Computed values

hydrogen-terminated Si(110) surface, neutral P atom on Si's site, 1.25 nm² surface cell by RPBE//r2SCAN+rVV10 (remark: r2SCAN+rVV10 missed its lab check) → segregation energy from the sixth atomic layer to the top atomic layer (negative if favourable) 0.16 eV, segregation energy from the sixth atomic layer to the second atomic layer (negative if favourable) 0.06 eV, segregation energy from the sixth atomic layer to the third atomic layer (negative if favourable) 0.03 eV, segregation energy from the sixth atomic layer to the fourth atomic layer (negative if favourable) 0.00 eV, segregation energy from the sixth atomic layer to the top atomic layer, with that site's H gone to the gas as ½ H2 (negative if favourable) -1.00 eV